According to r²SCAN ΔSCF on r²SCAN+rVV10 geometries, a surface Zn atom (bonded to 4 O; 1.3 Å below the adsorbate-free surface's top heavy atom) beside the adsorbed product of the step O-Sn(OMe)3* + H2O → O-Sn(OH)(OMe)2* + MeOH (earlier: Sn(OMe)4 monomer binds at O-H and loses OMe as MeOH) on hydroxylated wurtzite ZnO(0001) with a bridging OH density of 5.6 × 10¹⁴ cm⁻² (0.92 nm⁻² coverage) (remark: its lab check passed, but had no case like this; the slab has an unscreened polarization field; the slab's own field lowers the top's lines by roughly 0.2 eV against the substrate's; the product may have lower forms) has a core-level Zn 2p3/2 binding-energy shift (relative to the substrate's own line) of 0.69 eV and an initial-state part of the Zn 2p3/2 shift (relative to the substrate's own line) of 0.52 eV.